Simulation summary

Compound, Space group, System, Method, Computed VBM–CBM gap [eV]
LaNi2GeSb(110) surface, #129, 8.6 Å thick layer, DFT (r2SCAN), 0.00